compound  case  method  remark  result
c-BN  substitutional O on the N site neighboring substitutional C on the N site, charge 0, atom: C with 4 B at 1.52 to 1.57 Å, part of the defect  PBEsol ΔSCF on r2SCAN geometries  such values missed their lab check  C 1s core-level shift with respect to C_N in the -1 charge state 0.88 eV
polar orthorhombic (Pca21) HfO2 with Al on 12.5% of the cation sites and compensating vacancies on 3.12% of the O sites  stress-free, one quasi-random Hf28Al4O62 cell  DFT-PBEsol  a more distorted form of the stress-free polar phase is lower  average clamped static dielectric constant 24.6; static dielectric constant for E ∥ a (long axis), clamped cell 19.7; static dielectric constant along b at fixed strain 25.5; low-frequency dielectric constant along [001], the polar axis, at constant strain 28.7
gaseous InCpMe2⁻  doublet, rearranged, anion of: (cyclopentadienyl)dimethylindium  ωB97X-D3(BJ)  -  zero-point energy correction 4.130 eV
bare Ru(0001)  Cl atom (in ClMoO; bonded to Mo) of reacted MoOCl4 (split into ClMoO (on Ru) and 3 × Cl (on Ru)), coverage 0.99 per nm²  RPBE ΔSCF on r2SCAN+rVV10 geometries  not checked against measurements; other products may be lower  BE(Cl 2p3/2) + Φ(adsorbate-free surface) − BE(Cl 2p3/2, Cl bonded to Mo in MoOCl4 gas) -2.50 eV